Simulation summary

AM05 predicts that Al8NP7 (space group P-4m2) has a m_e* of 0.27 mₑ.
r²SCAN predicts that ordered Sn₁.₅Si₁.₅N₄ (space group R3̄m, #166) has a m_e* of 0.22 mₑ.
vdW-DF3-opt1 predicts that ordered IrBiSe₀.₅S₀.₅ (space group P2₁, #4) has a m_e* of 0.33 mₑ.
r2SCAN+D3(BJ) predicts that In4SeS3 (space group Cm) has a m_e* of 0.16 mₑ.
r²SCAN gives ordered Hg₀.₂₅Zn₀.₇₅S₀.₅Se₀.₅ (space group Pmm2, #25) a m_e* of 0.12 mₑ.
r²SCAN predicts that Al4BN5 (space group R3m) has a m_e* of 0.39 mₑ.
TM predicts that Al2PAs (space group R3m) has a m_e* of 0.32 mₑ.
r2SCAN+rVV10 gives Mg₂PbGePAs₃ (space group P1, #1) a m_e* of 0.09 mₑ.
r²SCAN gives CaSeO₄ (space group I4₁/amd, #141) a m_e* of 0.54 mₑ.
HSE06 predicts that Sr₃Al₂S₆ (space group I4/mmm, #139) has a m_e* of 0.40 mₑ.
r²SCAN predicts that NaBaHgAs (space group F4̄3m, #216) has a m_e* of 0.20 mₑ.
PBEsol gives Ba₂AlNbO₆ (space group P4/mmm, #123) (remark: doubtful) a m_e* of 0.41 mₑ.
PBEsol gives ordered Ba₂Si₀.₅Ge₀.₅O₂Se₂ (space group Pm, #6) a m_e* of 0.45 mₑ.
PBEsol predicts that ordered FrLiHgTe₀.₅Se₁.₅ (space group C2, #5) has a m_e* of 0.10 mₑ.
PBEsol gives Rb₂HfIBr₅ (space group I4mm, #107) (remark: doubtful) a m_e* of 1.13 mₑ.
PBEsol gives Li3SbSe2Te2 (space group Cmm2) a m_e* of 0.40 mₑ.